In-Ga-Zn oxide (amorphous, 1:4:1 metal atomic ratio), In atom (with a share of the trapped electrons; neighbours O at 2.14, 2.17, 2.20, 2.27 and 2.49 Å; nearest metal Ga at 2.68 Å; 2.75 Å from the defect) at interstitial H (charge -1; as a hydroxyl; nearest metals Ga at 2.5 Å, In at 2.7 Å, In at 2.8 Å, In at 3.2 Å and Ga at 3.2 Å)
functional: r²SCAN
remark: a learned potential made the glass; metals trap two of the electrons, and in HSE06 such forms are almost never as stable as charge +1
number of s electrons gained within the atom's sphere on introducing the defect: 0.06

vacuum-separated ZrO₂ (111) slab containing 5 cation planes and constructed from the cubic structure (space group Fm-3m), HF adsorbed on both faces, 1 per 45 Å² on each
functional: one-shot HSE06 on r2SCAN+rVV10 orbitals and geometries
remark: not checked against measurements; the film left that phase as it relaxed, and what it became depends on the search; sensitive to the arrangement of H; the k-mesh can miss a band edge
ionization energy averaged over both surfaces: 8.26 eV
χ (mean of both faces): 2.46 eV
theoretical band gap (counting any surface states): 5.81 eV

amorphous In-Ga-Zn oxide (In:Ga:Zn = 2:3:1), In atom (with a share of the trapped electrons; neighbours O at 2.12, 2.19, 2.32 and 2.59 Å; nearest metal Ga at 2.76 Å; 2.91 Å from the defect) at interstitial H (charge -1; as a hydroxyl; nearest metals In at 2.6 Å, In at 2.7 Å, In at 2.7 Å, In at 2.8 Å and In at 2.9 Å)
functional: r²SCAN
remark: not checked against measurements; a learned potential made the glass; it may ionize in a larger cell; metals trap two of the electrons, and in HSE06 such forms are almost never as stable as charge +1; includes a lasting rearrangement of the glass; without the cell's charged background, about 0.2 eV higher per unit of positive charge; with the core hole its sign may differ
initial-state chemical shift of the In 1s binding energy from its mean in the defect-free film: 0.00 eV
ΔEB(In 1s, initial state) with respect to the same site in the defect-free cell: -0.01 eV

alpha-quartz SiO₂, substitutional S impurity at the O site paired with a substitutional Sn impurity at the Si site, charge +3, spin 1/2, about C1 symmetry, nucleus: Si with 4 O at 1.57 to 1.75 Å, 2.95 Å from the atom with the most spin
functional: r2SCAN on HSE06 geometries
remark: the isotropic part lacks core polarization
²⁹Si isotropic hyperfine coupling constant: 2.63 MHz
²⁹Si anisotropic hyperfine parameter b (with A∥ = a + 2b): -0.35 MHz

amorphous In-Ga mixed oxide with a molar In-to-Ga ratio of 1:5, Ga atom (bonded to 5 O at 1.88 to 1.95 Å), no defects, quench #4
functional: r²SCAN
remark: such values missed their lab check; a learned potential made the glass
⁷¹Ga quadrupolar coupling constant C_Q: -7.9 MHz
EFG asymmetry parameter η: 0.83

a single Mn adatom on monolayer MoSe2
functional: r2SCAN+rVV10
remark: this method missed its lab check on barriers
minimum activation energy for surface diffusion by hopping: 0.216 eV

AlP (F-43m) at a substitutional Te doping level of 3.8×10²⁰ cm⁻³ (P-site dopant fraction x = 1.56%), neutral dopants in a periodic supercell, undoped r2SCAN lattice parameters
functional: r²SCAN
remark: the same calculation in HSE06 missed its lab check
relative shift in the optical (conductivity) effective mass caused by the spin–orbit interaction (undoped host, rigid-band model, matched electron concentration): 0.0 %

bare InP (110) substrate, C atom (bonded to 3 H and Si; one of 6 alike) of intact adsorbed SiMe3(NHSiMe3), surface concentration Γ = 0.68 nm⁻²
functional: HSE06 ΔSCF on r2SCAN+rVV10 geometries
remark: its lab check passed, but had no case like this
C 1s core ionization energy (relative to the vacuum level of the surface with no adsorbate, calibrated using one experimental peak): 289.62 eV

HfO₂ (orthorhombic, Pbcn, non-polar) with 1.56% of the O sites left vacant without charge compensation, clamping: polar-phase (001) plane at 0% biaxial strain, orientation: lowest in energy for this phase, cell: Hf₃₂O₆₃
functional: GGA-PBEsol
remark: not checked against measurements
energy relative to the polar orthorhombic Pca2_1 film: 95.0 meV per formula unit

Ge vacancy near the SiO₂/Si₀.₇₅Ge₀.₂₅(110) interface (Si₀.₇₅Ge₀.₂₅ strained to Si), 2.8 Å inside the Si₀.₇₅Ge₀.₂₅ layer from interface no. 1, 4-fold Si coordination
functional: HSE
remark: one site in one model; a metastable level; a nearby site is lower; a lower state of another sort isn't counted; this method missed its lab check
Franck–Condon (vertical) charge transition level, -1 → -2, above the Si₀.₇₅Ge₀.₂₅ valence band edge: 1.09 eV
E(q = -2, geometry of q = -1) − E(q = -2, relaxed geometry): 0.27 eV
Franck–Condon (vertical) charge transition level, -2 → -1, above the Si₀.₇₅Ge₀.₂₅ valence band edge: 0.46 eV
E(q = -1, geometry of q = -2) − E(q = -1, relaxed geometry): 0.36 eV
mass-weighted atomic displacement on charge capture or emission, ΔQ (-1/-2): 5.8 amu^½ Å

H_i defect in amorphous Ga-Zn oxide, cation ratio Ga:Zn = 1:5, site-averaged
functional: DD-PBE0 + transition-state theory with r2SCAN prefactors
remark: a learned potential made the glass; not checked against measurements; a larger cell would probably lower r2SCAN's barrier at most sites
log10(rate/s⁻¹) at T = 100 °C, hydroxyl formation from H bound to metal, lowest-barrier hop, defect charge -1: -0.6

diamond (C), Mg at a substitutional site paired with a H interstitial, total magnetic moment 2 μB for q = +1 and 1 μB for q = 0
functional: DD-r2SCAN + one-dimensional multiphonon theory with HSE06 coupling
remark: from an extrapolated curve; such values missed their lab check badly, and real capture can be far faster
direct multiphonon hole capture cross-section at 300 K, charge state 0: 4.7e-23 cm²